Simulation summary

* C2/m β-Ga2O3 with 1.11% F substitution on the O sublattice (6.3×10²⁰ dopants/cm³), periodic array of neutral dopants, site beside 3 Ga (1 of them tetrahedral), at the undoped r2SCAN lattice, a competing form, moved to the site beside 4 Ga, site symmetry m: r2SCAN meta-GGA (remark: not checked against measurements) energy relative to the preferred form with site symmetry m 0.21 eV, mean nearest-neighbor distance of F 2.187 Å, shortest nearest-neighbor distance of F 1.945 Å, longest nearest-neighbor distance of F 2.302 Å, displacement of F from the lattice site 0.16 Å
* OH-terminated amorphous HfO2 (6.7 OH nm⁻²), reaction MoO2Cl2 → MoO2Cl* + Cl* at a full inhibitor layer of butanethiol (bound by BuSH + OH* → C4H9S* + H2O; 3.3 per nm²), 1.19 nm² cell: HSE06-D3(BJ)//r2SCAN+rVV10 (remark: not checked against measurements; from a constrained structure, not a true saddle; one patch of a glass that a learned potential made) transition-state energy (relative to the separated reactants) -0.88 eV, activation barrier (from the adsorbed state) 0.52 eV, shift of the transition-state energy by the inhibitor (inhibited less uninhibited surface, each at its best site) 0.96 eV
* OH-terminated amorphous InGaZnO4 (6.9 OH nm⁻²), reaction O-H* + HfCl4 → O-HfCl3* + HCl at a full inhibitor layer of (dimethylamino)trimethylsilane (bound by SiMe3(NMe2) + H* → SiC3H9* + C2H7N; 3.4 per nm²), less one molecule per cell,, 1.16 nm² cell: ωB97M-V//r2SCAN+rVV10 (remark: not checked against measurements; one patch of a glass that a learned potential made; the slab has a lower form) reaction energy (from the separated reactants to the separated products) -0.23 eV
* short-circuited VN(110)/wurtzite AlN(0001)/VN(110) capacitor, 8 cation planes thick, rock-salt VN strained to fit the film, abrupt single-domain model, planes counted from the interface that the polarization points away from: r2SCAN+rVV10 (remark: not checked against measurements; the electrode is strained by up to 7.3%; an electrode reconstructed) mean cation Bader charge in cation plane 1 2.40 e, mean cation Bader charge in cation plane 2 2.40 e, mean cation Bader charge in cation plane 3 2.40 e, mean cation Bader charge in cation plane 4 2.40 e, mean cation Bader charge in cation plane 5 2.40 e, mean cation Bader charge in cation plane 6 2.40 e
* C [Fd-3m], Be on C's site, net spin 1 μB at charge -1 and 0 μB at charge -2: r2SCAN meta-GGA mass-weighted displacement ΔQ between the charge states (-1/-2) 0.43 amu^½ Å, largest displacement of an atom between the charge states (-1/-2) 0.10 Å
* BaNi2P2 [I4/mmm], r2SCAN structure: r2SCAN+SOC + Boltzmann transport with a constant mean free path (remark: the same calculation in r2SCAN missed its lab check; a component's sign depends on the scattering that is assumed; so anisotropic that a polycrystal's value can lie far from the mean) ordinary weak-field Hall coefficient at 295 K (negative if electron-like) (field along a) -1.18 ×10⁻¹⁰ m³/C, ordinary weak-field Hall coefficient at 295 K (negative if electron-like) (field along c) 0.403 ×10⁻¹⁰ m³/C, ordinary weak-field Hall coefficient at 295 K (negative if electron-like) (averaged over directions) -0.650 ×10⁻¹⁰ m³/C
* Gd,Ta-codoped polar orthorhombic ZrO2 (Pca2₁) with 3.12% Gd and 3.12% Ta on the cation sites, stress-free, one quasi-random Zr30GdTaO64 cell: r2SCAN+rVV10 effective coordination number of Gd 6.8, mean bond length of Gd 2.290 Å, effective coordination number of Zr 6.7, mean bond length of Zr 2.146 Å, effective coordination number of Ta 6.5, mean bond length of Ta 2.046 Å
* the reaction SiHI* → SiH* + I* on Si-terminated Mo3Si(110): harmonic transition-state theory on rev-vdW-DF2 (remark: this method missed its lab check on barriers) log10 of the forward rate constant in s⁻¹ (200 °C) 12.1, log10 of the forward rate constant in s⁻¹ (300 °C) 12.2, log10 of the forward rate constant in s⁻¹ (400 °C) 12.3, log10 of the backward rate constant in s⁻¹ (300 °C, per site at unit coverages) 10.5
* hydrogen interstitial (H_i) in a-In-Ga-Zn-O with In:Ga:Zn = 5:1:3, mean over samples: HSE06 (relaxed in HSE06) + transition-state theory with r2SCAN prefactors (remark: a learned potential made the glass; the activation energy is too high, to judge by measurements) log10 of the defect's diffusivity in cm²/s (at 100 °C, Fermi level at the conduction band minimum, with trapping at charge -1) -19.7, log10 of the defect's diffusivity in cm²/s (at 200 °C, Fermi level at the conduction band minimum, with trapping at charge -1) -15.8, log10 of the defect's diffusivity in cm²/s (at 300 °C, Fermi level at the conduction band minimum, with trapping at charge -1) -13.2, log10 of the defect's diffusivity in cm²/s (at 400 °C, Fermi level at the conduction band minimum, with trapping at charge -1) -11.4
* gas-phase dissociative ionization e⁻ + EtC≡CEt → CH3CH2CCCH2CH2 + H⁺ + 2 e⁻, parent molecule: 3-hexyne: r2SCAN-D4//ωB97X-D3(BJ) thermochemical threshold energy at 0 K 17.70 eV
* Ga2O3 in the amorphous phase, O atom (neighbours Ga at 1.84 Å (which has 4 O), Ga at 1.89 Å (4 O), Ga at 2.01 Å (6 O)), defect-free, quenched sample 3: r2SCAN ΔSCF (remark: not checked against measurements; a learned potential made the glass) core-level O 1s binding-energy shift (relative to its element's mean in the defect-free film) -0.55 eV
* loss of one H atom from adsorbed CH3CHO to the Rh(111) surface, leaving CH3CO* and H*: rev-vdW-DF2 (remark: not checked against measurements) reaction energy (each species adsorbed separately) -0.64 eV